DFT results

- HfN (Fm-3m), dissolved Pt, rich limits set by the pure elements or spontaneous vacancies, ignoring other compounds: PBEsol on r2SCAN geometries (remark: not checked against measurements) equilibrium interstitial diffusion activation energy Q in the Hf-rich limit, measured from its lowest-energy site 8.21 eV, equilibrium interstitial diffusion activation energy Q in the N-rich limit, measured from its lowest-energy site 8.17 eV
- Ta (tantalum) (P4_2/mnm), solute Cu atoms: r2SCAN meta-GGA (remark: this method missed its lab check) activation energy for interstitial diffusion at equilibrium, referenced to the most stable site 3.10 eV
- MoSi2 (molybdenum disilicide) (I4/mmm), solute Ru atoms, chemical-potential range limited by precipitation of the pure elements or by vacancies forming spontaneously, without other compounds as competing phases: r2SCAN meta-GGA (remark: not checked against measurements; may not be converged with the cell's size; this route is in doubt) equilibrium interstitial diffusion activation energy Q in the Mo-rich limit, measured from its lowest-energy site 7.09 eV, equilibrium interstitial diffusion activation energy Q in the Si-rich limit, measured from its lowest-energy site 8.50 eV
- MoN (Pnma), dissolved Ti, rich limits set by the pure elements or spontaneous vacancies, ignoring other compounds: PBEsol on r2SCAN geometries (remark: not checked against measurements; the perfect host can distort, which makes this less sure; this route is in doubt) equilibrium interstitial diffusion activation energy Q in the Mo-rich limit, measured from its lowest-energy site 9.44 eV, equilibrium interstitial diffusion activation energy Q in the N-rich limit, measured from its lowest-energy site 10.51 eV
- ZrB2 (zirconium diboride) (P6/mmm), solute Co atoms, chemical-potential range limited by precipitation of the pure elements or by vacancies forming spontaneously, without other compounds as competing phases: PBEsol on r2SCAN geometries (remark: not checked against measurements; may not be converged with the cell's size; this route is in doubt) equilibrium interstitial diffusion activation energy Q in the Zr-rich limit, measured from its lowest-energy site 6.32 eV, equilibrium interstitial diffusion activation energy Q in the B-rich limit, measured from its lowest-energy site 5.91 eV
- HfB2 (hafnium diboride) (P6/mmm), solute Ru atoms, chemical-potential range limited by precipitation of the pure elements or by vacancies forming spontaneously, without other compounds as competing phases: RPBE on r2SCAN geometries (remark: not checked against measurements; may not be converged with the cell's size; this route is in doubt) equilibrium interstitial diffusion activation energy Q in the Hf-rich limit, measured from its lowest-energy site 7.50 eV, equilibrium interstitial diffusion activation energy Q in the B-rich limit, measured from its lowest-energy site 10.43 eV
- Nb (niobium) (Im-3m), solute Si atoms: PBEsol on r2SCAN geometries (remark: the same calculation in r2SCAN missed its lab check) activation energy for interstitial diffusion at equilibrium, referenced to the most stable site 3.13 eV
- WC (tungsten carbide) (P-6m2), solute Cu atoms, chemical-potential range limited by precipitation of the pure elements or by vacancies forming spontaneously, without other compounds as competing phases: r2SCAN meta-GGA (remark: not checked against measurements) equilibrium interstitial diffusion activation energy Q in the W-rich limit, measured from its lowest-energy site 5.69 eV, equilibrium interstitial diffusion activation energy Q in the C-rich limit, measured from its lowest-energy site 6.15 eV